First-principles data

IrWO6 in Fm-3m, substitutional molybdenum on the tungsten site, 1 out of 4 by DFT (PBEsol) (remark: doubtful: the cells may be in different spin or electronic states, so their differences needn't come from the stated change) => substitution energy 0.74 eV
SrV2O6 (strontium metavanadate) in C2/c, (0 0 1)-oriented surface, 5.6 Å slab by PBEsol+U => electron affinity 4.87 eV